First-principles data

r²SCAN+rVV10 gives orthorhombic BiSF (Pnma) a B/G ratio of 1.40, a compressional wave velocity of 3.60 km s⁻¹, a shear sound velocity of 2.18 km s⁻¹, a mean acoustic wave velocity of 2.41 km s⁻¹, a θD of 270 K and a κ_min of 0.63 W/mK. DFT-r2SCAN gives Fe4Co8AlSi3 (R-3m) (remark: metallic, and in good metals electrons carry most of the heat) a B/G ratio of 1.83, a compressional wave velocity of 7.19 km s⁻¹, a shear sound velocity of 4.04 km s⁻¹, a mean acoustic wave velocity of 4.50 km s⁻¹, a θD of 601 K and a κ_min of 1.7 W/mK.